Calculated properties

With r2SCAN, we obtain for BiCl3 (P21/m) an electronic permittivity by r2SCAN of 4.65.